{"formula": "Ni3Cd", "sg": "Pmm2", "case": "on the lattice of Ni3Ag", "xc": "PBEsol", "net magnetic moment [μB per atom]": 0.19}
{"formula": "Mn3CoNi4", "sg": "P4/mmm", "xc": "WC", "net magnetic moment [μB per atom]": 1.04}
{"formula": "MnNiTe₂O₈", "sg": "P3̄m1", "case": "using the MnNiSe₂O₈ cell parameters", "xc": "HSE06", "net magnetic moment [μB per atom]": 0.58}
{"formula": "Fe₂NiB", "sg": "I4̄", "case": "ε_[001] = +0.5%, uniaxial", "xc": "r2SCAN", "net magnetic moment [μB per atom]": 1.38}
{"formula": "W2VS4Se2", "sg": "P3m1", "case": "spins ferromagnetic", "xc": "LDA", "net magnetic moment [μB per atom]": 0.06}
{"formula": "FeGa₂Al₆", "sg": "P6̄2m", "case": "↑↑ spin arrangement", "xc": "PBEsol+SOC", "net magnetic moment [μB per atom]": 0.03}
{"formula": "CoAu2SnIn", "sg": "P3m1", "case": "spins ferromagnetic", "xc": "TM", "net magnetic moment [μB per atom]": 0.25}
{"formula": "FeCu₂Au", "sg": "R3̄m", "case": "using the FePd₂Au cell parameters", "xc": "vdW-DF-cx", "net magnetic moment [μB per atom]": 0.73}
{"formula": "SrCaIrGaO6", "sg": "Cm", "case": "-2% uniaxial strain along [001]", "xc": "HSE06", "net magnetic moment [μB per atom]": 0.20}
{"formula": "MgFe₂O₄", "sg": "Imma", "xc": "vdW-DF-cx", "net magnetic moment [μB per atom]": 0.01, "experimental value": "MgFe2O4 (spinel, Fd-3m): saturation moment per atom 0.157 μB (0 K)"}
{"formula": "CoPd₇Pt", "sg": "Imm2", "case": "magnetic ordering: ferromagnetic", "xc": "MS-PBEl", "net magnetic moment [μB per atom]": 0.56}
{"formula": "Mg₆MnAs₂", "sg": "P6̄2m", "case": "ε_[0001] = -1.5%, uniaxial", "xc": "PBEsol+SOC", "net magnetic moment [μB per atom]": 0.40}
{"formula": "Co₂MnGa", "sg": "Pm3̄m", "xc": "r2SCAN", "net magnetic moment [μB per atom]": 1.27, "experimental value": "Co2MnGa (cubic Heusler, Fm-3m): saturation moment per atom 1.01 μB"}
{"formula": "Cs₂NpBr₆", "sg": "Fm3̄m", "xc": "MS-PBEl", "net magnetic moment [μB per atom]": 0.33}
{"formula": "FeCu₄S₅", "sg": "I4̄", "xc": "HSE06", "net magnetic moment [μB per atom]": 0.20}
{"formula": "FeSi-type CrGe", "case": "ε_[111] = +0.75%, uniaxial", "xc": "PBEsol", "net magnetic moment [μB per atom]": 0.37}